Calculated properties

PBEsol+DMFT at 600 K with a fixed double counting run on TiGa2S4 (P-3m1, #164), double counting: fixed, bands: pbesol, kelvin: 600 finished: magnetic-ion share of the DMFT DOS at the gap edge where that share is smaller (0 if gapless or if a wide band sets the gap) = 0.00 %
r2SCAN+rVV10 run on CoMg2Se3 (P-3m1, #164) finished: heat of formation = -1.05 eV per atom
r²SCAN run on HfY2CaSe6 (Imma, #74) finished: heat of formation = -2.00 eV per atom
PBEsol+DMFT at 600 K with a fixed double counting, paramagnetic run on Fe4GeP3 (Pm, #6), double counting: fixed, bands: pbesol, kelvin: 600 finished: DMFT spectral gap in the paramagnetic state = 0.0 eV, m*/m_band (DMFT) = 1.95, DMFT electronic specific heat coefficient per formula unit = 67.4 mJ/(mol K²), maximum single-axis long-lived local moment of the paramagnetic phase from DMFT = 0.60 μ_B, max. local √⟨m_z²⟩ (DMFT) = 1.75 μ_B
r²SCAN run on MnTiHfC (I4mm, #107) finished: heat of formation = -0.53 eV per atom
r²SCAN run on Co4GeSi (P3m1, #156) finished: maximum on-site magnetic moment = 1.61 μ_B, Js = 0.80 T, absolute spin polarisation at the Fermi level = 30 %, lowest energy among non-FM spin configurations, referenced to FM = 49 meV per magnetic atom
r2SCAN+U run on CrGaO3 (C2/m, #12) finished: magnetic moment = 0.00 μ_B/atom
r²SCAN run on TiAl2NiO6 (R3, #146) finished: heat of formation = -2.86 eV per atom
r2SCAN+U run on TaMnBaO5 (P-1, #2) finished: atomic volume = 13.4 Å³/atom
r²SCAN run on Ru2Ni2La2PbSrO12 (P-1, #2) finished: atomic volume = 12.1 Å³/atom
HSE06 run on Rb3AsTeSeS2 (P21/c) finished: heat of formation = -0.89 eV per atom
r2SCAN+U run on CeMnO3 (Pnma) (remark: not an altermagnet) finished: maximum spin polarization of the current over all directions = 0.00 %, maximal altermagnetic spin-splitting energy = 0.00 eV, avg. altermagnetic splitting ΔE_avg = 0.000 eV
r²SCAN run on Mn2Ga3 (I4/mmm) finished: maximum on-site magnetic moment = 3.29 μ_B, Js = 0.00 T, absolute spin polarisation at the Fermi level = 0.00 %, lowest energy among non-FM spin configurations, referenced to FM = -35 meV per magnetic atom
r2SCAN+rVV10 run on Al4In3TlSe8 (P-1, #2) finished: shear modulus G = 24 GPa, Young's modulus = 58 GPa
r²SCAN run on Ru2Fe2Li2O9 (P-3c1, #165), (10-12) face finished: surface energy = 1.19 J m-2
r²SCAN run on YInB2O6 (R-3, #148) finished: heat of formation = -2.82 eV per atom
r2SCAN+rVV10 run on Na2TeI6 (Fddd) finished: magnetic moment = 0.00 μ_B/atom
r²SCAN run on gadolinium oxide (R-3c, #167) finished: maximum on-site magnetic moment = 6.85 μ_B, Js = 0.00 T, lowest energy among non-FM spin configurations, referenced to FM = -5.2 meV per magnetic atom
r2SCAN+U+rVV10 run on Fe6O8(OH)2·H2O (C2, #5) finished: heat of formation = -1.50 eV per atom
r²SCAN run on RbBa3CrTiRu2O12 (Cmme) (remark: the magnetic order is undecided) finished: magnetic moment = 0.15 μ_B/atom
r²SCAN run on ZnGaGeN3 (Cc) finished: heat of formation = -0.43 eV per atom
hybrid HSE06, quasi-harmonic to first order run on WZnN2 (R3m, #160) finished: orientationally averaged CLTE at T = 300 K calculated with HSE06 = 4.9 ppm/K, HSE06 average coefficient of linear thermal expansion between 300 and 1000 K = 6.1 ppm/K, HSE06 Grüneisen parameter γ at 300 K = 1.40, (∂P/∂T)_V at 300 K (HSE06) = 4.01 MPa/K
r2SCAN+U run on Mn2Y2O5 (Cmcm, #63) finished: maximum on-site magnetic moment = 4.12 μ_B, Js = 0.00 T, lowest energy among non-FM spin configurations, referenced to FM = -25 meV per magnetic atom
r2SCAN+rVV10 run on ammonium copper trifluoride (Fdd2, #43), (311) face (remark: may be polar) finished: surface energy = 0.49 J m-2